First-principles data

Q: What does r2SCAN on HSE06 geometries give for a Sb<sub>La</sub> center in A-type La<sub>2</sub>O<sub>3</sub> (charge -1, spin 1/2, about Cs symmetry) (remark: this charge is never the stable one)?
A: The integrated spin density summed over all La sites is 0.12 electrons, the integrated spin density summed over all O sites is 0.43 electrons and the integrated spin density summed over all Sb sites is 0.45 electrons.